Q: What does DFT-HSE06 give for Ag<sub>2</sub>MgSiO<sub>4</sub> [I-4] (pressurized to 6 GPa)?
A: The ΔV/V<sub>0</sub> is -4.903 %.

Task: estimate the r2SCANh result for Rh<sub>8</sub>Al<sub>5</sub>Ga<sub>3</sub> [R3] (remark: doubtful: it includes the strain energy of another functional's geometry).
Answer: relative energy vs. the P1 ordering with 58% heteroatomic pairs -1.097 meV per atom

Task: estimate the DFT-PBEsol result for AlBN2 [P-4m2].
Answer: average electron effective mass 0.41 m0

Task: estimate the DFT (LDA) result for Cs3KAg2As2 [Pm] (on the lattice of Cs3KAg2P2).
Answer: average electron effective mass 0.34 m0

Q: What does MS2 give for MoSn<sub>2</sub>S<sub>6</sub> [P-31m] (remark: doubtful: it includes the strain energy of another functional's geometry)?
A: The E<sub>form</sub> is -0.47 eV per atom.

Q: What does DFT-HSE06 give for α-cristobalite germanium(IV) oxide (under +1.2% shear between [100] and [001])?
A: The computed smallest valence-to-conduction band gap at the same k-point is 5.549 eV, the harmonic average of the effective mass of holes over crystal directions is 2.829 m0, the strain-induced change in total energy is 0.329 meV per atom and the shear stress is 0.576 GPa.
In the lab, unstrained GeO2 (rutile, P42/mnm) shows a band gap of 4.68 eV.

Task: estimate the DFT-HSE06 result for NiBaO3 [P63mc] (+2.25% equibiaxial strain in (0001), other strain components zero).
Answer: computed smallest valence-to-conduction band gap at the same k-point 3.172 eV

Task: estimate the DFT-PBEsol result for VSnS<sub>2</sub>Se<sub>2</sub> [P-3m1].
Answer: net spin moment 0.17 μB per atom